DFT results

Ni₃RhAl₈ (Pm3̄m)
functional: vdW-DF-cx
remark: doubtful: it includes the strain energy of another functional's geometry
alloy formation enthalpy from the Fm3̄m parent compounds RhAl₂ and NiAl₂: 4.889 meV atom⁻¹